First-principles data

Pt6Ni5Al in C2/m, (100)-oriented surface, 19.4 Å film by EAM (force field) -> surface energy per unit area 2.40 J/m2
CsCo2S2 in I4/mmm, (101)-oriented surface, 3.6 Å film by r²SCAN -> surface energy per unit area 0.58 J/m2
Nb2Mo3Si10 in Fmmm, (001)-oriented surface, 11.4 Å film by PET-OMat-S (machine-learned potential) -> surface energy per unit area 1.80 J/m2
RuPdGa2 in P4/mmm, (110)-oriented surface, 4.3 Å film by HSE (remark: doubtful: it includes the strain energy of another functional's geometry) -> surface energy per unit area 1.69 J/m2
beta-AgGaO2, (010)-oriented surface, 7.1 Å film by GGA-PBEsol -> surface energy per unit area 1.06 J/m2
InGaAs2 in R-3m, (11-20)-oriented surface, 3.9 Å film by HSE (remark: doubtful: it includes the strain energy of another functional's geometry) -> surface energy per unit area 0.34 J/m2
Rh6Al2B in Fm-3m, (111) surface, 18.0 Å film by GGA-PBEsol -> surface energy per unit area 2.16 J/m2
CoPTe in Pca2_1, (010)-oriented surface, 17.4 Å film by MACE-MPA-0 (machine-learned potential) -> surface energy per unit area 0.46 J/m2
alpha-CsReO4, (001)-oriented surface, 7.3 Å film by GGA-PBEsol -> surface energy per unit area 0.12 J/m2
MoPd2Ge3 in Pmc2_1, (110)-oriented surface, 10.0 Å film by GGA-PBEsol -> surface energy per unit area 1.70 J/m2
DyPd2In in Fm-3m, (110)-oriented surface, 4.7 Å film by PBEsol+SOC -> surface energy per unit area 0.90 J/m2
CdZnS2 in P-4m2, (100)-oriented surface, 5.9 Å film by r2SCAN+SOC (remark: doubtful: it includes the strain energy of another functional's geometry) -> surface energy per unit area 0.53 J/m2
Co3Ga2Al2 in R-3m, (0001)-oriented surface, 12.8 Å film by HISS (remark: doubtful: it includes the strain energy of another functional's geometry) -> surface energy per unit area 1.67 J/m2
Ni2B in Pnma, (010) surface, 9.6 Å film by HSE (remark: doubtful: it includes the strain energy of another functional's geometry) -> surface energy per unit area 2.26 J/m2
Bi3PS3 in P2_1/m, (010)-oriented surface, 4.1 Å film by GGA-PBEsol -> surface energy per unit area 0.30 J/m2
Pd4Au3 in Immm, (010)-oriented surface, 9.9 Å film by BEEF-vdW (remark: doubtful: it includes the strain energy of another functional's geometry) -> surface energy per unit area 1.27 J/m2
CoNi4 in C2/m, (100) surface, 10.6 Å film by GGA-PBEsol -> surface energy per unit area 2.73 J/m2
MgBe2Te3 in Cc, (010)-oriented surface, 12.6 Å film by GGA-PBEsol -> surface energy per unit area 0.43 J/m2
Ta5Ru in P4/mmm, (110)-oriented surface, 11.3 Å film by MS-PBEl (remark: doubtful: it includes the strain energy of another functional's geometry) -> surface energy per unit area 2.70 J/m2
Pt2PdIn4 in R-3m, (10-11)-oriented surface, 3.6 Å film by DFT-LDA (remark: doubtful: it includes the strain energy of another functional's geometry) -> surface energy per unit area 1.01 J/m2
Sr2PtNiO6 in R-3, (11-20)-oriented surface, 11.1 Å film by GGA-PBEsol -> surface energy per unit area 1.06 J/m2
In2Al3P2As3 in Imm2, (100)-oriented surface, 6.1 Å film by HSE -> surface energy per unit area 0.78 J/m2
InGaAsSb in P4mm, (110) surface, 13.4 Å film by HSE (remark: doubtful: it includes the strain energy of another functional's geometry) -> surface energy per unit area 0.19 J/m2
In3GaP4 in I-42m, (100)-oriented surface, 8.7 Å film by DFT-LDA (remark: doubtful: it includes the strain energy of another functional's geometry) -> surface energy per unit area 1.12 J/m2